compound	symmetry	system	theory	remark	result
Pd3Rh	Pm-3m	-	PW91	-	electronic DOS in a window of about ±0.2 eV centered on the Fermi energy 1.947 states/eV per atom
Cd2SeTe	P3m1	-0.8% biaxial strain in the (0001) plane	PBE+D3	-	volume per atom 31.8 Å^3/atom
AgNa$_3$O	Pm$\bar{3}$m, No. 221	-2.4% biaxial strain in the (001) plane	DFT-PBEsol	-	softest optical mode frequency at q = 0 (negative if unstable) 89.80 cm⁻¹
MoS$_2$Se$_2$W	P$\bar{6}$m2, No. 187	+1% uniaxial strain along [1-100]	PBE+D3(BJ)	-	mean lateral strain ε$_{lat}$ -0.171 %
Al$_2$BaO$_6$Zr	P4/mmm, No. 123	-	DFT-PBEsol	-	volume per atom 10.5 Å^3/atom
ordered Ge$_{0.5}$Si$_{2.5}$N$_4$	Pm, No. 6	-1% uniaxial strain along [010]	PET-OMAD-S (machine-learned potential)	-	elastic strain energy 1.498 meV atom⁻¹; axial stress under uniaxial loading (tensile positive) -4.453 GPa
ordered Ga$_{0.5}$Al$_{0.5}$As	Pmc2$_1$, No. 26	-	AM05	-	directionally averaged hole effective mass (harmonic mean) 0.195 m₀
SiGe	I-4m2	-	DFT-r2SCAN	doubtful: it includes the strain energy of another functional's geometry	ΔE$_f$ 0.45 eV atom⁻¹
CInScZr	P$\bar{6}$m2, No. 187	-3% biaxial strain in the (10-10) plane	DFT-PBEsol	-	volume per atom 17.2 Å^3/atom
Lu4IrAuAg2	R-3m	-	vdW-DF-cx	-	volume per atom 20.5 Å^3/atom
ordered HgS$_{0.8}$Se$_{0.2}$	Imm2, No. 44	-	TPSS	doubtful: it includes the strain energy of another functional's geometry	ΔE$_f$ -0.11 eV atom⁻¹
BaSrTi2O6	Fm-3m	+1.5% biaxial strain in the (001) plane	DFT-r2SCAN	-	theoretical density 5.470 g/cm^3; mean NN distance 2.149 Å; d$_{min}$(Ba–first shell) 2.806 Å; maximum first-shell bond length around barium 2.840 Å; out-of-plane strain normal to (001) -0.952 %